Compound & System & Theory & Remark & Result \\
\hline
a-SiO2 with OH coverage of 4.1 nm⁻² & C atom (in a molecule with no bond to the surface; bonded to O and Mo; one of 6 alike) of intact adsorbed Mo(CO)6, adsorption density 0.69 nm⁻² & PBEsol ΔSCF on r²SCAN+rVV10 geometries & its lab check passed, but had no case like this; one small patch, and a learned potential made the glass; the surface is metastable, as it has a lower form & C 1s core-level binding energy (CLBE, from the surface's pre-adsorption vacuum level, aligned to one measured peak) 292.74 eV \\
Si(100)-(2×1), with one H on each dimer atom & C atom (in C7H10Ru; bonded to 3 H and C) of the adsorbed product of the step Si-H* + Ru(EtCp)(dmpd) → Si-Ru(EtCp)* + Hdmpd (dmpd = 2,4-dimethylpentadienyl), coverage 0.85 per nm² & PBEsol ΔSCF on r²SCAN+rVV10 geometries & its lab check passed, but had no case like this; the product may have lower forms & C 1s core-level binding energy (CLBE, from the surface's pre-adsorption vacuum level, aligned to one measured peak) 289.63 eV \\
TaN(100) (cubic, clean, distorted) & C atom (bonded to N and 2 C) of intact adsorbed aniline, adsorption density 0.65 nm⁻² & r²SCAN ΔSCF on r²SCAN+rVV10 geometries & its lab check passed, but had no case like this; the thin slab distorts; the surface is metastable, as it has a lower form; the slab is probably too thin, so it may be 0.4 eV off & C 1s core-electron binding energy (CEBE) from EF on a scale anchored to one measured line 285.68 eV \\
surface-hydroxylated m-HfO2(-111) (2.3 OH_t and 2.3 OH_br per nm²) & C atom (bonded to H, 2 C and Zr; one of 5 alike) of intact adsorbed ZrCp(NMe2)3, adsorption density 0.76 nm⁻² & PBEsol ΔSCF on r²SCAN+rVV10 geometries & its lab check passed, but had no case like this & C 1s core-level binding energy (CLBE, from the surface's pre-adsorption vacuum level, aligned to one measured peak) 290.03 eV \\
adsorbate-free (111) surface of CoSi2 with Si/Co/Si as its top three atomic layers & C atom (in C4F5; bonded to 2 C, and to Co of the surface) of reacted hexafluorobutadiene (split into C4F5 (on Co and Si) and F (on Si)), adsorption density 0.91 nm⁻² & RPBE ΔSCF on r²SCAN+rVV10 geometries & its lab check passed, but had no case like this; other products may be lower & C 1s core-electron binding energy (CEBE) from EF on a scale anchored to one measured line 283.15 eV \\
pristine Mo(110) & C atom (bonded to 3 H and C; C-C 1.53 Å) of intact adsorbed ZnEt2, adsorption density 0.89 nm⁻² & r²SCAN ΔSCF on r²SCAN+rVV10 geometries & its lab check passed, but had no case like this; at best metastable, as a reacted form is lower; a charge-transfer final state, so the main line may lie higher & C 1s core-electron binding energy (CEBE) from EF on a scale anchored to one measured line 284.37 eV \\
pristine Rh(111) & C atom (in C10H10Co2O4; bonded to O and Co, and to 3 Rh of the surface) of reacted dicobalt hexacarbonyl tert-butylacetylene (split into C10H10Co2O4 (on Rh) and 2 × CO (on Rh)), adsorption density 1.01 nm⁻² & RPBE ΔSCF on r²SCAN+rVV10 geometries & its lab check passed, but had no case like this; other products may be lower & C 1s core-electron binding energy (CEBE) from EF on a scale anchored to one measured line 285.46 eV \\
pristine Ru(0001) & C atom (bonded to 2 H, N and C; C-N 1.45 Å, C-C 1.53 Å) of intact adsorbed Hf(NEtMe)4, adsorption density 0.63 nm⁻² & r²SCAN ΔSCF on r²SCAN+rVV10 geometries & its lab check passed, but had no case like this; the hole is probably overscreened in this small cell; a charge-transfer final state, so the main line may lie higher & C 1s core-electron binding energy (CEBE) from EF on a scale anchored to one measured line 286.12 eV \\
hydroxyl-covered monoclinic ZrO2(-111) with a bridging OH density of 4.5 × 10¹⁴ cm⁻² & C atom (in C6H4N3; bonded to N and 2 C; one of 2 alike) of reacted benzotriazole (split into C6H4N3 (on Zr) and H (on O)), adsorption density 0.75 nm⁻² & r²SCAN ΔSCF on r²SCAN+rVV10 geometries & its lab check passed, but had no case like this; other products may be lower & C 1s core-level binding energy (CLBE, from the surface's pre-adsorption vacuum level, aligned to one measured peak) 290.20 eV \\
clean TiN(100) & C atom (bonded to H and 2 C; one of 4 alike) of intact adsorbed benzotriazole, adsorption density 0.86 nm⁻² & r²SCAN ΔSCF on r²SCAN+rVV10 geometries & its lab check passed, but had no case like this & C 1s core-electron binding energy (CEBE) from EF on a scale anchored to one measured line 284.54 eV \\
a-Al2O3 with OH coverage of 7.2 nm⁻² & C atom (bonded to 3 H and N; one of 2 alike) of intact adsorbed 1,3-dimethylimidazol-2-ylidene, adsorption density 0.90 nm⁻² & PBEsol ΔSCF on r²SCAN+rVV10 geometries & one small patch, and a learned potential made the glass; the surface is metastable, as it has a lower form & C 1s core-level binding energy (CLBE, from the surface's pre-adsorption vacuum level, aligned to one measured peak) 291.63 eV \\
(OH + H)/GaAs(110) (one Ga-OH bond per top Ga, one As-H bond per top As) & C atom (in C3H9Si; bonded to 3 H and Si; one of 3 alike) of the adsorbed product of the step O-H* + SiMe3(NMe2) → O-SiMe3* + HNMe2, adsorption density 0.74 nm⁻² & PBEsol ΔSCF on r²SCAN+rVV10 geometries & its lab check passed, but had no case like this; the surface is metastable, as it has a lower form; the product may have lower forms & C 1s core-level binding energy (CLBE, from the surface's pre-adsorption vacuum level, aligned to one measured peak) 288.61 eV \\